Sm<sub>3</sub>NbO<sub>7</sub> in Amm2, #38 | DFT (r2SCAN) | volume: 14.0 Å³/atom
Li<sub>3</sub>Pd<sub>2</sub>H in P-3m1, #164 | DFT (r2SCAN) | volume: 11.8 Å³/atom